First-principles data

compound	case	theory	remark	energy relative to the polar Pca21 film [meV per formula unit]
tetragonal (P42/nmc) phase of HfO$_2$ doped with Sc on 6.25% of cation sites, with 1.56% of the O sites vacant for charge compensation	clamped to the polar phase's (001) plane at -1% biaxial strain, in its own lowest orientation, one quasi-random Hf30Sc2O63 cell	LDA	the same calculation in r2SCAN+rVV10 missed its lab check	45.2